Computed values

Si vacancy with N in place of C beside it near the interface of SiO2 on the polar faces of 4H-SiC, 4H-SiC(0001) Si-face/SiO2, interface no. 1, 3.2 Å on the semiconductor side; DFT-HSE06 (remark: one site in one model; the defect moves or rebonds away from this site; its rebonding leaves an atom further out short of a bond; this method missed its lab check); isotropic C-13 hyperfine coupling of the atom with the most spin (charge state +2): 178.2 MHz